First-principles data

DFT (LDA) gives CrZr2NbN4 in #119 (FM ordering) a net magnetic moment μ of 0.35 Bohr magnetons per atom.
DFT-PBEsol predicts that PtCo3Al4 in #123 (under uniaxial strain of +0.75% in the [110] direction) has a near-Fermi-level density of states (DOS, window half-width ≈ 0.2 eV) of 0.358 states/eV per atom, an E_strained − E_unstrained of 0.569 meV atom⁻¹ and a tension-positive uniaxial stress of 1.913 GPa.